ωB97X-D3(BJ) predicts that the gas-phase abstraction Rh(Me-amd)(CO)2 + F → Rh(CH3NC(CH3)NCH2)(CO)2 + HF (Me-amd: N,N'-dimethylacetamidinate) has a ΔSr(T = 298 K, P = 1 bar) of 8.7 J/(mol K) and a ΔZPE of reaction of -8.1 kJ mol⁻¹.
ωB97X-D3(BJ) gives the vapor-phase ligand metathesis of SiHCl3 with SiH4 giving SiH2Cl2 and SiH3Cl a ΔSr(T = 298 K, P = 1 bar) of 18.9 J/(mol K) and a ΔZPE of reaction of 3.7 kJ mol⁻¹.
ωB97X-D3(BJ) predicts that the protolytic elimination of HF from NbF5 + CH3CH2OH to form Nb(CH3CH2O)F4 in the gas phase has a ΔSr(T = 298 K, P = 1 bar) of -8.1 J/(mol K) and a ΔZPE of reaction of -6.4 kJ mol⁻¹.
ωB97X-D3(BJ) predicts that the Si(OCH2)(OCH3)3 + HF abstraction channel of the gas-phase F + Si(OCH3)4 reaction has a ΔSr(T = 298 K, P = 1 bar) of 30.8 J/(mol K) and a ΔZPE of reaction of -13.3 kJ mol⁻¹.
ωB97X-D3(BJ) gives the vapor-phase ligand metathesis of TiH3F with BH3 giving TiH4 and BH2F a ΔSr(T = 298 K, P = 1 bar) of 0.8 J/(mol K) and a ΔZPE of reaction of -3.1 kJ mol⁻¹.
ωB97X-D3(BJ) predicts that PtCl2(CO)2 + CH3C(O)OH → Pt(CH3C(O)O)Cl(CO)2 + HCl (protonolysis, gas phase) (remark: a species has a lower, rearranged form) has a ΔSr(T = 298 K, P = 1 bar) of -21.5 J/(mol K) and a ΔZPE of reaction of -13.1 kJ mol⁻¹.
ωB97X-D3(BJ) predicts that the vapor-phase ligand metathesis of TaF5 with Ga(CH3)3 giving Ta(CH3)F4 and Ga(CH3)2F has a ΔSr(T = 298 K, P = 1 bar) of 20.7 J/(mol K) and a ΔZPE of reaction of -0.1 kJ mol⁻¹.
ωB97X-D3(BJ) gives the vapor-phase ligand metathesis of MoO2Cl2 with GeH4 giving MoH(O)2Cl and GeH3Cl a ΔSr(T = 298 K, P = 1 bar) of 23.1 J/(mol K) and a ΔZPE of reaction of 1.2 kJ mol⁻¹.
ωB97X-D3(BJ) gives the gas-phase ligand exchange MnCp2 + Al(CH3)3 → Mn(CH3)Cp + Al(CH3)2Cp (remark: a ground state's spin is unsure) a ΔSr(T = 298 K, P = 1 bar) of 3.5 J/(mol K) and a ΔZPE of reaction of 2.8 kJ mol⁻¹.
ωB97X-D3(BJ) predicts that the gas-phase ligand exchange Ir(acac)(cod) + AlI3 → Ir(cod)I + Al(acac)I2 (acac: acetylacetonate, cod: 1,5-cyclooctadiene) has a ΔSr(T = 298 K, P = 1 bar) of 18.5 J/(mol K) and a ΔZPE of reaction of -0.1 kJ mol⁻¹.
ωB97X-D3(BJ) predicts that the gas-phase reaction MoOCl4 + SiH3OSiOSiH3 → MoO(SiCl(OSiH3)2)Cl3 (second reactant: a molecular model of a twofold Si, which is a silylene; surface modeled: silica) has a ΔSr(T = 298 K, P = 1 bar) of -181.4 J/(mol K) and a ΔZPE of reaction of 7.9 kJ mol⁻¹.
ωB97X-D3(BJ) predicts that the gas-phase reaction Ru(acac)2(CO) + cyclo[NHSiH2NHSiH2] → RuH(cyclo[NSiH2NHSiH2])(acac)2(CO) (second reactant: a molecular model of a silazane ring of two Si; surface modeled: silicon nitride; acac: acetylacetonate) (remark: the pair has a much lower bound form, so the molecule may stay on the site instead; the product's new H bridges the metal and a ligand's carbon; a structure keeps a stray imaginary mode; a species has a lower, rearranged form; the path may end in a higher isomer of the product) has a ΔSr(T = 298 K, P = 1 bar) of -191.6 J/(mol K) and a ΔZPE of reaction of -0.9 kJ mol⁻¹.
ωB97X-D3(BJ) gives the vapor-phase ligand metathesis of BHCl2 with SiH4 giving BH2Cl and SiH3Cl a ΔSr(T = 298 K, P = 1 bar) of 12.4 J/(mol K) and a ΔZPE of reaction of 3.3 kJ mol⁻¹.
ωB97X-D3(BJ) predicts that the gas-phase protolysis RuCp2 + CH3SH → Ru(CH3S)Cp + CpH has a ΔSr(T = 298 K, P = 1 bar) of 36.5 J/(mol K) and a ΔZPE of reaction of 0.9 kJ mol⁻¹.
ωB97X-D3(BJ) gives the protolytic elimination of HCl from BCl2OCH3 + CH3OH to form BCl(OCH3)2 in the gas phase a ΔSr(T = 298 K, P = 1 bar) of -22.9 J/(mol K) and a ΔZPE of reaction of -6.9 kJ mol⁻¹.
ωB97X-D3(BJ) gives the gas-phase reaction MoO2Br2 + Si(NH2)3 → MoOBr2 + Si(O)(NH2)3 (second reactant: a molecular model of a K centre, which is a threefold Si with an unpaired electron; surface modeled: silicon nitride) (remark: the pair has a much lower bound form, so the molecule may stay on the site instead) a ΔSr(T = 298 K, P = 1 bar) of 20.2 J/(mol K) and a ΔZPE of reaction of -0.6 kJ mol⁻¹.